Simulation summary

crystal  space group  theory  reflectivity (450 nm) [%]  reflectivity (550 nm) [%]  reflectivity (633 nm) [%]  reflectivity (650 nm) [%]
La4Ni3Si  Pmm2  DFT (r2SCAN)  53  54  54  54
AgZnGa6  C2/m  DFT (r2SCAN)  81  81  80  80
Y6MgSe8  Fm-3m  r2SCAN+rVV10  9  7  23  28
Ba3Nb4O12  Im-3m  DFT (r2SCAN)  9  4  0.0  1
Mg5InGa  C2/c  DFT (r2SCAN)  84  82  81  81
La2Pd4Ga3Bi  P-4m2  DFT (r2SCAN)  40  59  64  64
Hf3TaN2  Cmcm  DFT (r2SCAN)  46  41  44  44
CaIn  Pm-3m  DFT (r2SCAN)  58  58  70  70